## Ru in P63/mmc, Si_Ru + C_i defect complex, 96-site supercell, 3.37 Å apart, sharing 3 host neighbours, C beside 6 Ru
r²SCAN results
V_rel(pair) − ΣV_rel(isolated defects): -0.1 Å³
maximum host-atom displacement: 0.11 Å
Bader charge on Si: 0.36 e
shortest silicon-ruthenium distance: 2.61 Å
Si off-site displacement: 0.06 Å
Bader charge on C: -0.84 e

## Rh in Fm-3m, C-O interstitial pair, 108-site supercell, 4.15 Å apart, sharing no host neighbours, C beside 6 Rh, O beside 4 Rh
r²SCAN results
V_rel(pair) − ΣV_rel(isolated defects): -0.2 Å³
maximum host-atom displacement: 0.27 Å
Bader charge on C: -0.56 e
shortest carbon-rhodium distance: 2.00 Å
Bader charge on O: -0.85 e
shortest oxygen-rhodium distance: 1.91 Å

## Ir in Fm-3m, interstitial carbon paired with off-centre substitutional fluorine on the iridium site, 108-site supercell, 3.89 Å apart, sharing no host neighbours, C beside 6 Ir, F beside 3 Ir
r²SCAN results
V_rel(pair) − ΣV_rel(isolated defects): -0.2 Å³
maximum host-atom displacement: 0.13 Å
Bader charge on C: -0.62 e
shortest carbon-iridium distance: 2.01 Å
Bader charge on F: -0.66 e
shortest fluorine-iridium distance: 2.30 Å

## RuAl in Pm-3m, Mn-O pair (Mn on Al's site and interstitial O), CsCl type structure, 108-site supercell, 3.38 Å apart, sharing no host neighbours, O beside 2 Al and 2 Ru
r²SCAN results
V_rel(pair) − ΣV_rel(isolated defects): 0.1 Å³
maximum host-atom displacement: 0.32 Å
Bader charge on Mn: 0.70 e
shortest manganese-ruthenium distance: 2.55 Å
Mn off-site displacement: 0.04 Å
Bader charge on O: -1.42 e

## Mo in Im-3m, Si_Mo + H_i defect complex, 108-site supercell, 1.83 Å apart, sharing 2 host neighbours, H beside 3 Mo
r²SCAN results
V_rel(pair) − ΣV_rel(isolated defects): -0.3 Å³
maximum host-atom displacement: 0.07 Å
Bader charge on Si: -0.29 e
shortest silicon-molybdenum distance: 2.61 Å
Si off-site displacement: 0.22 Å
Bader charge on H: -0.57 e

## W in Im-3m, C-O interstitial pair, 108-site supercell, 2.24 Å apart, sharing 1 host neighbour, C beside 4 W, O beside 4 W
r²SCAN results
V_rel(pair) − ΣV_rel(isolated defects): -0.1 Å³
maximum host-atom displacement: 0.41 Å
Bader charge on C: -1.51 e
shortest carbon-tungsten distance: 1.92 Å
Bader charge on O: -1.25 e
shortest oxygen-tungsten distance: 1.91 Å